DFT results

* cubic Co7 Si6 Ti4 (space group Im-3m), temperature: 300: PET-MAD, anharmonic (SCPH), static frequency at 300 K, on a structure that the potential relaxed and DFT didn't static frequency of the lowest-lying zone-centre optic mode at room temperature by SCPH with a machine-learning interatomic potential 72 cm^-1
* monoclinic Cs2 Sb3 Te6 (space group C2/m), temperature: 300: PET-OMAD, anharmonic (SCPH), static frequency at 300 K, on a structure that the potential relaxed and DFT didn't static frequency of the lowest-lying zone-centre optic mode at room temperature by SCPH with a machine-learning interatomic potential 28 cm^-1
* rhombohedral N1 Sc2 (space group R-3m), temperature: 300: PET-OMAD, anharmonic (SCPH), static frequency at 300 K, on a structure that the potential relaxed and DFT didn't static frequency of the lowest-lying zone-centre optic mode at room temperature by SCPH with a machine-learning interatomic potential 205 cm^-1
* tetragonal Ba1 Pb6 Sn2 (space group P4/mmm), temperature: 300: PET-OMAD, anharmonic (SCPH), static frequency at 300 K, on a structure that the potential relaxed and DFT didn't static frequency of the lowest-lying zone-centre optic mode at room temperature by SCPH with a machine-learning interatomic potential 23 cm^-1
* monoclinic In2 O7 Ti2 (space group C2/m), temperature: 300: PET-OMat, anharmonic (SCPH), static frequency at 300 K, on a structure that the potential relaxed and DFT didn't static frequency of the lowest-lying zone-centre optic mode at room temperature by SCPH with a machine-learning interatomic potential 108 cm^-1
* rhombohedral Er3 Tl4 (space group R-3), temperature: 300: PET-OMat, anharmonic (SCPH), static frequency at 300 K, on a structure that the potential relaxed and DFT didn't static frequency of the lowest-lying zone-centre optic mode at room temperature by SCPH with a machine-learning interatomic potential 27 cm^-1
* cubic Rh7 Si6 Ti4 (space group Im-3m), temperature: 300: PET-MAD, anharmonic (SCPH), static frequency at 300 K, on a structure that the potential relaxed and DFT didn't static frequency of the lowest-lying zone-centre optic mode at room temperature by SCPH with a machine-learning interatomic potential 54 cm^-1
* alpha′-FeCo, temperature: 300: PET-OMat, anharmonic (SCPH), static frequency at 300 K, on a structure that the potential relaxed and DFT didn't static frequency of the lowest-lying zone-centre optic mode at room temperature by SCPH with a machine-learning interatomic potential 236 cm^-1